DFT results

Formula	Case	Method	Remark	Co 2p3/2 core-level binding energy (CLBE, Fermi-level reference, aligned to one measured peak) [eV]
adsorbate-free Co(0001)	surface Co atom (bonded to 9 Co, and to S of the adsorbate; 0.1 Å above the adsorbate-free surface's top heavy atom; one of 2 alike) beside intact adsorbed H2S, 1.19 nm⁻² coverage	r2SCAN ΔSCF on r2SCAN+rVV10 geometries	its calibration, in a metal, may not carry over; at best metastable, as a reacted form is lower; about the mean of a spin-split line	778.32